Computed values

scandium tantalum manganese boride Sc2TaMn5B2 in P4/mbm by DFT (r2SCAN) => scandium 3d density of states at the Fermi energy per eV per scandium atom 0.47, tantalum 5d density of states at the Fermi energy per eV per tantalum atom 0.28, manganese 3d density of states at the Fermi energy per eV per manganese atom 0.51, boron 2p density of states at the Fermi energy per eV per boron atom 0.099
Sc4Au2ZnGa in R-3m by DFT (r2SCAN) => scandium 3d density of states at the Fermi energy per eV per scandium atom 0.83, gold 5d density of states at the Fermi energy per eV per gold atom 0.15, zinc 3d density of states at the Fermi energy per eV per zinc atom 0.009, gallium 4s density of states at the Fermi energy per eV per gallium atom 0.018, gallium 4p density of states at the Fermi energy per eV per gallium atom 0.48